Computed values

ZrO$_{2}$ in the polar orthorhombic Pca2_1 structure with Mg replacing 3.12% of the cations and O vacancies on 1.56% (compensating) and 1.56% (uncompensated) of the O sites, σ = 0, single SQS configuration, Zr$_{31}$MgO$_{62}$
functional: HSE06 on r2SCAN+rVV10 geometries
remark: not checked against measurements
calculated energy gap (counting any defect levels): 2.40 eV

free-standing (-111) slab of monoclinic (P21/c) Hf$_{0.5}$Zr$_{0.5}$O$_{2}$ with 6 cation layers, Hf and Zr in alternate planes, 2×1 cell, bare, doped with 2 Y for Hf and 1 O vacancy per 88 Å² cell, dopants in the outermost cation layer
functional: r2SCAN+rVV10
remark: not checked against measurements
energy of solution of cubic bixbyite Y$_{2}$O$_{3}$ with formation of monoclinic HfO$_{2}$: -0.437 eV per Y
change in vacuum-level discontinuity on dopant incorporation (surface near the dopants minus remote surface): -0.53 eV

amorphous In-Zn oxide (In:Zn = 1:2), O atom (bonded to 1 In and 3 Zn; 3.34 Å from the defect) at an O vacancy holding two H (charge +2; as one H on metal and a hydroxyl; the missing O was bonded to 2 In and 1 Zn; nearest metals Zn at 1.9 Å, In at 2.0 Å, In at 2.0 Å, In at 3.2 Å and Zn at 3.9 Å)
functional: HSE06 on r2SCAN geometries
remark: such values missed their lab check; a learned potential made the glass; the sign means little, as η is near 1
¹⁷O NMR quadrupolar coupling parameter C_Q: 1.90 MHz

GaAs, Ga$_{\mathrm{As}}$-Zn$_{\mathrm{Ga}}$ complex, charge -1, atom: As with 1 Zn at 2.39 Å and 3 Ga at 2.44 to 2.46 Å, 2.4 Å from the defect
functional: HSE06 ΔSCF on r2SCAN geometries
remark: such values missed their lab check; one k-point can split like atoms by about 0.3 eV
As 3d core-electron binding energy shift (ΔCEBE) relative to the pristine lattice: -0.35 eV

aqueous Ge-O scission with F⁻ as the etching species (GeH$_{2}$(SiH$_{3}$)-OH cluster for SiGe), 3 extra explicit H2O, [etchant] = 1 M, associative pathway
functional: LC-ωPBE-D3(BJ)/SMD//B3LYP-D4
remark: this method missed its lab check
ΔG$_{IM}$ relative to the sum of the isolated reactants (adduct intermediate, T = 25 °C): 50.6 kJ mol⁻¹
Gibbs free energy of the product complex relative to the separated reactants at 25 °C: 87.5 kJ mol⁻¹

aqueous [Ru(HO2)3(H2O)3]⁺, distorted octahedral, singlet, ligand bound by 3 O, protonated at O ×3; ligand, in any protonation state: peroxide
functional: B3LYP-D4/C-PCM with no outer waters
remark: a structure keeps a stray imaginary mode
distance from Ru to the nearest O donor atom of the ligand: 1.838 Å
longest Ru–O ligand donor-atom distance: 1.881 Å
shortest bond distance between ruthenium and an aqua ligand: 2.102 Å
longest Ru–water bond distance: 2.241 Å

amorphous indium gallium zinc oxide with an atomic ratio of In:Ga:Zn = 2:3:1, O atom (bonded to 3 In; 3.59 Å from the defect) at an O vacancy with one H 2.9 Å away (charge -1; as H on metal; the missing O was bonded to 1 In and 2 Ga; the metals nearest to the vacant site are Ga at 1.4 Å, Ga at 1.6 Å, In at 2.2 Å, Ga at 2.8 Å and Ga at 3.5 Å)
functional: HSE06 on r2SCAN geometries
remark: such values missed their lab check; a learned potential made the glass; metals trap two of the electrons, and in HSE06 such forms are almost never as stable as charge +1
¹⁷O NMR quadrupolar coupling parameter C_Q: 3.88 MHz

an extra Pt atom in hydrogenated amorphous silicon carbonitride (SiCN:H) with 39% H, charge 0, mean over cells' lowest sites
functional: PBEsol on r2SCAN geometries
remark: not checked against measurements; the glass is a bond-switching model
solution energy with respect to elemental bulk Pt: 0.76 eV
dissolution energy with respect to a free Pt atom: -5.66 eV

alpha-Sb$_{2}$Te$_{3}$, Nb$_{\mathrm{Sb}}$ center, each chemical potential set to the energy per atom of the pure element
functional: r2SCAN+rVV10 with HSE06 band edges
remark: an unsure finite-size correction; not checked against measurements
defect formation energy with E$_{F}$ halfway between the VBM and CBM: -0.23 eV
ground-state defect charge for E$_{F}$ − E$_{V}$ = E$_{g}$/2: 0.00 e

HfO$_{2}$/SiO$_{2}$ bilayer on (001)-oriented Si$_{0.75}$Ge$_{0.25}$ epitaxially strained to the Si lattice, Si dangling bond (backed by one Ge, one O and one Si) with added OH (charge 0; 0.2 Å into the amorphous SiO2 from the Si0.75Ge0.25/SiO2 interface at the channel's upper face; nearest its centre are O at 0.5 Å, H at 1.0 Å and Si at 1.3 Å) in a stack
functional: PBEsol on HSE06 geometries
remark: atoms' shifts narrowly missed their lab check; one small model of the interface; the alloy is an ordered stand-in
initial-state Si 2p XPS shift produced by the defect at a single atomic site 3.2 Å from its center: 0.06 eV
initial-state O 1s XPS shift produced by the defect at a single atomic site 3.3 Å from its center: 0.10 eV
initial-state Si 2p XPS shift produced by the defect at a single atomic site 3.5 Å from its center: -0.02 eV
initial-state O 1s XPS shift produced by the defect at a single atomic site 3.5 Å from its center: -0.05 eV
initial-state O 1s XPS shift produced by the defect at a single atomic site 3.6 Å from its center: -0.06 eV
initial-state Si 2p XPS shift produced by the defect at a single atomic site 3.6 Å from its center: 0.11 eV

NiSi(010) surface step SiH$_{2}$CH$_{3}$(ad) → SiHCH$_{3}$(ad) + H(ad) (Ni/Si-terminated, cell edges b < a < c)
functional: RPBE//rev-vdW-DF2
remark: a bond is so stretched that an adsorbate may be little more than its pieces; the path may not begin at the reactant's pose; no saddle, as the path falls straight to the products
top of the proposed energy profile, referenced to the adsorbed reactant: 0.09 eV

Si (Fd-3m, no. 227), Si-site Ni at a full 60° dislocation, Burgers vector 1/2⟨110⟩, line along ⟨110⟩, glide plane (111), core structure: glide set, with a 5/7 ring and its core atoms paired along the line, one defect per 15.4 Å of line
functional: HSE06 on r2SCAN geometries
remark: the same calculation in r2SCAN missed its lab check
dislocation binding energy for a Fermi level 0.23 eV above the valence band maximum, positive if attractive: 2.22 eV
dislocation binding energy for a Fermi level 0.73 eV above the valence band maximum, positive if attractive: 2.06 eV